Calculated properties

[DFT (PBEsol)] TaV2Ge2C2 [P-3m1]: calculated band-gap energy = 0.00 eV
[DFT (r2SCAN)] TiV2Tc2 [I4/mmm], (110) surface plane: work function = 4.61 eV
[DFT (r2SCAN)] Zr7Ni8RuAs8 [Pm]: calculated band-gap energy = 0.00 eV
[a learned potential, harmonic, on a structure that the potential relaxed and DFT didn't] Cs16Ag8In7BrCl48 [I4/mmm]: lowest zone-center optical phonon frequency (MLIP, imaginary shown as negative) = 27 cm-1, highest Γ-point phonon frequency without LO-TO splitting (machine-learning potential) = 339 cm-1, lowest vibrational wavenumber among modes that double the unit cell (machine-learned force field, negative when imaginary) = 23 cm-1, most negative phonon frequency (MLIP, 0 if no imaginary modes) = 0 cm-1, maximum phonon frequency (machine-learning potential) = 339 cm-1, ⟨ω_ph⟩ (ML potential) = 117 cm-1